Computed values

With ωB97X-D3(BJ), we obtain for gaseous Cr(C2Me2)(CO)4 (name: (2-butyne)tetracarbonylchromium) a Hirshfeld charge on the Cr atom of 0.26 e, a Hirshfeld charge on the 2-butyne ligand of -0.03 e, a least positive Hirshfeld charge on one carbonyl ligand of -0.08 e and a most positive Hirshfeld charge on one carbonyl ligand of -0.04 e.